Calculations on interstitial O near the interface of amorphous SiO2 on amorphous InGaZnO4 (1.7 Å into the amorphous InGaZnO4 from interface 2, bonded to 1 O at charge +2, bonded to 1 Ga + 1 In + 1 Zn at charge -2) with HSE06 (remark: one site in one model) yield a total spin magnetic moment (q = +2) of 2 μ_B, a closest-neighbor bond length of the O atom, to another O, charge state +2 of 1.194 Å, an IAO charge of the O atom, charge state +2 of 0.07 e and a Hirshfeld spin moment of the O atom carrying the most spin, charge state +2 of 0.95 μ_B.
With HSE06, we obtain for an O vacancy near the interface of SiO₂ on the ±c polar faces of 4H-SiC (1.7 Å into the amorphous SiO2 from interface 2, the C face, (000-1), of 4H-SiC against SiO2, at a site bonded to 2 Si) (remark: one site in one model) a total spin magnetic moment (q = 0) of 0.00 μ_B and a minimum Si–Si distance across the vacancy (q = 0) of 2.67 Å.
With HSE06, we obtain for a Ga vacancy with added H near the interface of amorphous Al2O3 on amorphous InGaZnO4 (2.2 Å into the amorphous InGaZnO4 from interface 1) (remark: one site in one model; the passivant doesn't stay bonded at the defect) a total spin magnetic moment (q = 0) of 0.00 μ_B, a shortest bond length of the H atom, to O, charge state 0 of 0.969 Å and an IAO charge of the H atom, charge state 0 of 0.40 e.
With HSE06, we obtain for a Si dangling bond (backed by two Si and one O) near the interface of SiO2 on Si(001) under 1.5% biaxial compression (0.8 Å into the Si from interface 2) (remark: one site in one model) a total spin magnetic moment (q = +1) of 0.00 μ_B, a shortest bond length of the Si atom, to O, charge state +1 of 1.59 Å and an IAO charge of the Si atom, charge state +1 of 0.90 e.
Calculations on V_O with 2 added H near the a-HfO₂/a-In₃GaZn₂O₈ interface (6.4 Å into the amorphous In3GaZn2O8 from interface 1) with HSE06 (remark: one site in one model; the passivant doesn't stay bonded at the defect) yield a total spin magnetic moment (q = +4) of 0.00 μ_B.